Li₂FeV(P₂O₇)₂ (space group P1) / r²SCAN+U / E_f -2.5 eV atom⁻¹
Zn₃FeO₄ (space group Pmc2₁) / r²SCAN+U / calculated band gap 0.2 eV
Sc₂VON₂ (space group Immm) / the RPA on formation and cohesion (on r²SCAN's orbitals) / formation energy from exact exchange plus RPA correlation (EXX+RPA) -2.15 eV atom⁻¹
AgBi₂Te₄ (space group P3̄m1) / r²SCAN+rVV10 / E_f -0.1 eV atom⁻¹
P2Se3 (space group C2/c), no spin / r²SCAN+rVV10 / density ρ 3.72 g/cm³ / cohesive energy of the solid 3.08 eV atom⁻¹
P₃N₅ (space group P2₁/c), (100) facet / r2SCAN / surface energy σ 1.0 J/m2
Ga2SnVO4 (space group P1) / r²SCAN+U+rVV10 / cell volume per atom 13 Å^3/atom
ZrBe₂C₂ (space group P3̄m1) / r2SCAN / density ρ 4.70 g/cm³ / energy relative to the most stable decomposition products 70 meV per atom / cohesive energy of the solid 6.21 eV atom⁻¹ / total DOS at the Fermi energy 0.06 per eV per atom
MnPd₅ (space group P6/mmm) / r2SCAN / net magnetic moment μ 0.9 μ_B/atom
SnMoO₅ (space group Pbcn) / r²SCAN+rVV10 / net magnetic moment μ 0.0 μ_B/atom
NaVSe₂ (space group R3̄m) / r²SCAN+rVV10 / E_f -1.1 eV atom⁻¹
ZrTiO₃ (space group Cc) / r²SCAN+U (remark: the magnetic order is undecided) / max. atomic moment 1.21 μB
CoC (space group P-3m1) / r²SCAN+rVV10 (remark: the magnetic order is undecided) / net magnetic moment μ 0.9 μ_B/atom
Mn₂SiO₄ (space group Fddd) / r2SCAN / density ρ 4.30 g/cm³ / cohesive energy of the solid 5.62 eV atom⁻¹ [measured: Mn2SiO4 (Pnma): density = 4.1 g/cm³ (293 K)]
FeCN3H6Se2 (space group P-1) / r²SCAN+rVV10 / calculated band gap 1.4 eV
TaNb₅WBi (space group Pmm2), (120) facet / r2SCAN / WF 4.0 eV
Ca₃IrO₆ (space group P2₁/c) / HSE06 / calculated band gap 1.8 eV
Sr₁₁Ru₁₀O₃₃ (space group P1̄) / HSE06 / calculated band gap 0.7 eV
Fr₂Te (space group Fm3̄m), (210) facet / r²SCAN+rVV10 / surface energy σ 0.3 J/m2
Ga2IrO6 (space group P312) / r2SCAN / E_f -1.4 eV atom⁻¹
VCrCo₂Si₂ (space group Pmc2₁) / r2SCAN / calculated direct band gap 0.21 eV
BaFeN (space group Cmcm) / r2SCAN / altermagnetic (AM) stabilisation energy ΔE = min(E_non-AM) − min(EAM) -6.2 meV per magnetic atom
W₄CrFePtCu (space group Pbcm) / r2SCAN / cell volume per atom 15 Å^3/atom
SrRhAs (space group P2₁3), spin polarization neglected / r²SCAN+rVV10 / incompressibility 86 GPa